crystal	symmetry	case	functional	remark	result	lab value
Na2CdSnCl6	R3	-	PET-OMat-S (machine-learned potential)	without LO-TO splitting	highest Γ-point phonon frequency 231 cm^-1	-
rhombohedral SrIn₂SnO₆	#148	-	DFT-HSE06	-	length of lattice vector a 5.530 Å; unit cell dimension c 17.65 Å; theoretical density 5.671 g/cc; average nearest-neighbour interatomic distance 2.143 Å; minimum first-shell distance around Sr 2.561 Å; first-shell Sr bond distance (max.) 2.561 Å	-
monoclinic SrAg₂Te₂	#15	-	DFT (LDA)	-	average electron effective mass 0.16 m_e	-
monoclinic PbGe₇SeTe₇	#8	-	DFT-r2SCAN	-	mean atomic volume 28.6 Å3/atom	-
HfTiN	P4/nmm	-	PET-OMat-S (machine-learned potential)	-	mean atomic volume 13.8 Å3/atom	-
monoclinic TaNi₇	#12	in the ferromagnetic phase	DFT-r2SCAN	-	mean atomic volume 11.3 Å3/atom	-
orthorhombic InGa₄AlP₆	#25	-	PET-MAD-S 1.6 (machine-learned potential)	-	bulk modulus B 76 GPa	-
TaPd7	Fm-3m	-	DFT-PBEsol	-	calculated E_gap 0.00 eV	-
rhombohedral CrHfF₆	#148	-	DFT-r2SCAN	doubtful: it includes the strain energy of another functional's geometry	E_form -3.48 eV per atom	-
Ba2CoPO6	Fm-3m	spins alternating (001) planes	DFT-PBEsol	-	magnetization M 0.00 μB per atom	-
orthorhombic BaAuGa₂	#63	lattice parameters set to BaCuGa₂ values	HSE12s	-	calculated E_gap 0.00 eV	-
C6H2F4O2	P21/c	+1% biaxial strain in the (010) plane	PET-MAD-S 1.6+D3(BJ) (machine-learned potential)	-	lowest zone-center optical phonon frequency (negative if imaginary) 40.20 cm^-1	-
orthorhombic Ag₂Se	#63	-	DFT-HSE06	-	calculated lowest direct band-gap energy E_dir 1.381 eV	Ag2Se (P212121): band gap 0.07 eV (approximate)
rhombohedral Al₄B₃As₇	#160	-	DFT-r2SCAN	-	theoretical density 4.153 g/cc; average nearest-neighbour interatomic distance 2.220 Å; length of lattice vector a 3.746 Å; unit cell dimension c 65.62 Å; ⟨d⟩ from the Al site to its 4 NNs 2.389 Å	-
orthorhombic AlW₃	#71	-	MS0	-	density of states N(E) averaged over approximately EF ± 0.2 eV 0.647 states/eV per atom; mean carrier speed at the Fermi energy 4.182 10⁵ m/s	-
monoclinic Cu₂CdIn₂Se₅	#8	-	MACE-MPA-0+D3(BJ) (machine-learned potential)	-	bulk modulus B 57 GPa	-